r2SCAN on HSE06 geometries predicts that a defect pair of C replacing O and C replacing O in corundum (aluminum(III) oxide) (charge +1, spin 1/2, about C1 symmetry, nucleus: Al with 5 O at 1.83 to 2.06 Å and 1 C at 2.09 Å, 2.09 Å from the atom with the most spin) (remark: the isotropic part lacks core polarization) has an isotropic hyperfine parameter a for ²⁷Al of 136 MHz and a b(²⁷Al) = (A_∥ − A_iso)/2 of 10.8 MHz.

r2SCAN with half a core hole predicts that an O atom (of a hydroxyl; neighbours Ga at 1.97 Å (which has 5 O), In at 2.13 Å (4 O), In at 2.60 Å (6 O); H at 0.988 Å; 0.99 Å from the defect) at interstitial H (charge +1; as a hydroxyl; nearest metals Ga at 2.5 Å, In at 2.6 Å, In at 2.9 Å, In at 3.0 Å and In at 3.1 Å) in indium gallium oxide (amorphous, 3 In per 1 Ga) (1 eV broadening, energy scale calibrated to ZnO's measured peak) (remark: such values missed their lab check; a learned potential made the glass) has an O K-edge absorption threshold (taken at a cross-section of 0.25 Mb) of 533.35 eV, an O K-edge absorption centroid position in the 528–548 eV window of 540.07 eV, a location of the 1st of 2 maxima in the O K-edge absorption cross-section of 539.3 eV and an O K-edge photoabsorption peak location (no. 2 of 2) of 542.3 eV.

r2SCAN+rVV10 predicts that Ir replacing Ge in cristobalite-like germanium(IV) selenide (space group I4̄2d, tetragonal) has a closest iridium–selenium distance, charge state +1 of 2.34 Å, an Ir off-site displacement, q = +1 of 0.03 Å, a closest iridium–selenium distance, charge state 0 of 2.35 Å, an Ir off-site displacement, q = 0 of 0.15 Å, a closest iridium–selenium distance, charge state -1 of 2.35 Å and an Ir off-site displacement, q = -1 of 0.72 Å.

r2SCAN molecular dynamics predicts that one impact of a neutral 5 eV H atom on isolated h-BN monolayer (incident along the normal, on a line that passes 0.71 Å from B at the top and 0.73 Å from N at the top, slab at 0 K, depths below the host's highest atom, negative above it) (remark: one trajectory, not a mean) has a ΔE_pot at 0.3 fs of -0.04 eV, a ΔE_pot at 2.3 fs of 0.01 eV, a ΔE_pot at 4.4 fs of 0.45 eV, a ΔE_pot at 6.7 fs of 2.23 eV, a ΔE_pot at 8.5 fs of 4.53 eV and a ΔE_pot at 11.5 fs of 1.62 eV.

r2SCAN ΔSCF on r2SCAN+rVV10 geometries gives an O atom (bonded to Si and Ti of the surface) of reacted Co(CO)3(NO) (split into C3CoO3 (on Si and Ti), N (on Si and Ti) and O (on Si and Ti)) on pristine (001) facet of C54-type TiSi₂ (coverage 0.64 per nm²) (remark: not checked against measurements; the thin slab distorts; the surface is metastable, as it has a lower form; other products may be lower) a ΔBE(O 1s) vs. O bonded to N in Co(CO)₃(NO)(g) (adsorbate-free surface work function Φ added) of -6.43 eV, an O 1s BE shift, initial-state part (adsorbate-free surface WF added, reference: O bonded to N in gas-phase Co(CO)₃(NO)) of -4.05 eV and an O 1s BE shift due to final-state effects, referenced to O bound to N in Co(CO)₃(NO) vapor (WF of the adsorbate-free surface added to the BE) of -2.38 eV.

HSE06 + one-dimensional multiphonon theory gives Mg replacing Ti in anatase titanium(IV) oxide (space group I4₁/amd, tetragonal) (net spin 1 μB at charge +1 and 0 μB at charge 0) (remark: the same atoms are lower as another defect; the host also self-traps holes; from an extrapolated curve; such values missed their lab check badly, and real capture can be far faster) a hole capture cross section by direct multiphonon emission at 300 K for the defect in charge state 0 of 3.4e-15 cm², a hole capture cross section by direct multiphonon emission at 150 K for the defect in charge state 0 of 3.9e-15 cm², a hole capture cross section by direct multiphonon emission at 450 K for the defect in charge state 0 of 3.3e-15 cm², a hole capture coefficient C_p at 300 K by direct multiphonon capture, initial charge state 0 of 3.3e-08 cm³/s and an activation energy of the hole capture cross section near 300 K for charge state 0 of 0.00 eV.

r2SCAN gives V_Ga near the Al₂O₃/In₀.₅Ga₀.₅As(001) interface with As termination (2.4 Å into the In0.5Ga0.5As from interface 2, the lower As-terminated (001) face of In0.5Ga0.5As against Al2O3, at a site bonded to 4 As) (remark: one site in one model; shallow levels aren't counted; the defect moves or rebonds away from this site) a stable charge state for E_F from E_V to E_C in In₀.₅Ga₀.₅As of 1 e.

RPBE//rev-vdW-DF2 predicts that the reaction TaNI3* → TaI3* + N* on N-terminated ε-TaN(10-11) (remark: this method puts whole depositions too far uphill) has an energy change of the surface reaction, each species adsorbed on its own of 0.86 eV.

RPBE ΔSCF on r2SCAN+rVV10 geometries predicts that an O atom (in C5H7O2; bonded to C, and to 2 Rh of the surface) of the adsorbed product of the step Cu(acac)2 → Cu(acac)* + acac* on clean (111) surface of rhodium (coverage 1.01 per nm²) (remark: its lab check passed, but had no case like this; the product may have lower forms) has an E_B(O 1s) (E_F = 0, calibrated to one experimental line) of 530.48 eV.

HSE06 predicts that Pd replacing Al in ordered In₀.₂₅Al₀.₇₅As (space group P4̄3m, cubic) (an ordered alloy) (remark: less sure for a partly filled d or f shell) has an ε(0/+) − E_v of 0.42 eV, an E_c − ε(0/+) of 1.73 eV, an ε(−/0) − E_v of 0.83 eV, an E_c − ε(−/0) of 1.32 eV, an ε(2−/−) − E_v of 1.52 eV and an E_c − ε(2−/−) of 0.63 eV.

HSE06 predicts that an O vacancy plus F close to the interface between monoclinic-phase HfO₂(001) and amorphous SiO₂ (0.6 Å into the amorphous SiO2 from interface 1) (remark: one site in one model) has a total spin moment in charge state +1 of 0.00 Bohr magnetons, a length of the shortest bond formed by the F atom, with Si, charge state +1 of 1.854 Å and an atomic charge of F in the intrinsic atomic orbital basis, charge state +1 of -0.49 e.

LAK on r2SCAN geometries predicts that an O atom (bonded to 3 In at 2.11 to 2.13 Å) in In₂O₃ (amorphous) (defect-free, quenched sample 6) (remark: such values missed their lab check; a learned potential made the glass) has a ¹⁷O quadrupolar coupling constant C_Q of 4.20 MHz.

LAK on r2SCAN geometries predicts that a Zn atom (bonded to 4 O at 1.93 to 2.09 Å) in gallium zinc oxide (amorphous, 1 Ga per 1 Zn) (defect-free, quenched sample 7) (remark: such values missed their lab check; a learned potential made the glass) has a ⁶⁷Zn quadrupole coupling constant (C_Q) of -15.5 MHz.

HSE06 ΔSCF gives an O atom (bonded to 2 Si at 1.63 to 1.65 Å with an angle of 124°; 3.1 Å from the defect's centre; 0.3 Å into the amorphous SiO2 from the interface) at interstitial H (charge -1; 1.2 Å into the amorphous SiO2 from the interface) in a stack of SiO₂/4H-SiC(11̄00) interface (remark: atoms' shifts narrowly missed their lab check; one small model of the interface; its carriers may lie in a trap of the stack's own; atoms move off their sites; the H stays a proton, with its electrons on the stack's own atoms) a core-level shift (CLS) of O 1s from its mean binding energy inside the pristine (defect-free) amorphous SiO₂ of -0.99 eV.

r2SCAN gives Ni replacing La in A-lanthanum sesquioxide (net spin 5 μB at charge +2 and 4 μB at charge +1) (remark: the same atoms are lower as another defect; the spin is unsure; the host also self-traps holes; such energies were too low in their lab check) a vertical photoionization energy for hole emission from charge state +2 of 0.59 eV.

HSE06 ΔSCF on r2SCAN geometries gives an O atom (neighbours In at 2.06 Å (which has 5 O), Zn at 2.10 Å (4 O), Zn at 2.15 Å (5 O), In at 2.29 Å (5 O); 2.8 Å from the defect) at an O vacancy (charge +2; the missing O was bonded to 2 In and 1 Zn; nearest metals Zn at 2.3 Å, In at 2.5 Å, In at 2.9 Å, Zn at 3.2 Å and In at 3.2 Å) in indium zinc oxide (amorphous, 5 In per 1 Zn) (remark: not checked against measurements; a learned potential made the glass; without the cell's charged background, about 0.2 eV higher per unit of positive charge) a core-electron binding energy shift ΔCEBE of O 1s from the O mean in the defect-free film of 0.25 eV.